{"formula": "ordered ZnGeAs₀.₅P₁.₅", "sg": "C2", "xc": "SCAN", "calculated band-gap energy [eV]": 1.29}
{"formula": "PdNiGeSi", "sg": "Pmm2", "xc": "DFT-LDA", "DOS near EF (about ±0.4 eV) [states/eV per atom]": 0.293}
{"formula": "SnMgO₂", "sg": "P2₁/m", "case": "neutral oxygen vacancy (VO) (next to 3 Mg and 1 Sn), 32-atom supercell", "xc": "DFT (PBEsol)", "calculated widest band gap in the vicinity of the Fermi level [eV]": 0.585, "calculated ε(lowest unoccupied) − ε(highest occupied) [eV]": 0.496}
{"formula": "ordered ScTa₀.₅Nb₀.₅O₄", "sg": "P2", "xc": "SevenNet-0 (machine-learned potential)", "Voigt–Reuss–Hill shear modulus [GPa]": 60.66, "Young's modulus (Voigt–Reuss–Hill average) [GPa]": 162.1, "highest phonon frequency at q = 0 for the cell used in the calculation [cm⁻¹]": 781.5, "formation energy referenced to the P2/c phases of ScNbO₄ and ScTaO₄ [meV per atom]": -0.273, "VRH Poisson's ratio": 0.336, "aggregate compressional wave velocity VP [km/s]": 6.595}